DFT results

formula  symmetry  functional  mean density of states in a window of roughly ±0.4 eV centred on EF [states/eV per atom]
In6NPSb4  Pmm2, No. 25  r²SCAN+SOC  0.094
ZrHf3CN2  R3m, No. 160  DFT (PBEsol)  0.475